the gas-phase insertion IrCl3 + SiCl2 → Ir(SiCl3)Cl2 | ωB97X-D3(BJ) | r(Ir···Cl) in the product (cleaved bond): 3.52 Å | Mayer bond order of the broken Ir-Cl bond in the product: 0.04 | Ir-Si distance in the product (new bond): 2.30 Å | Mayer's bond order for the new iridium-silicon bond in the reaction product: 1.03 | Si-Cl distance in the product (new bond): 2.03 Å | Mayer's bond order for the new silicon-chlorine bond in the reaction product: 1.23